Calculated properties

Calculations on KGdZn6Ni12O32 (Cm, No. 8) with r2SCAN+U yield a formation energy of -1.10 eV atom⁻¹.
Calculations on Be2SiS2Br4 (Fdd2, No. 43) with r²SCAN yield a rigidity modulus of 11 GPa and an E-modulus of 27 GPa.
Calculations on Hf4C3N (R-3m, No. 166) with r²SCAN yield a formation energy of -1.34 eV atom⁻¹.
Calculations on the (001) surface of Fe3Rh (P4/nmm) (slab: large) with RPBE yield a ΔE_CO* (RPBE) of -1.48 eV.
With r2SCAN+rVV10, we obtain for TlGaSiSe4 (I222, No. 23) a rigidity modulus of 14 GPa and an E-modulus of 36 GPa.
With r²SCAN, we obtain for the LaY2S4 (0 2 3) surface (Cmcm, No. 63) a work function of 3.50 eV.
Calculations on Hf2NbC3 (P63/mmc, No. 194) with r²SCAN yield a net magnetic moment μ of 0.00 μB per atom.
With r²SCAN, we obtain for B6AsP5 (C222, No. 21) an incompressibility of 165 GPa.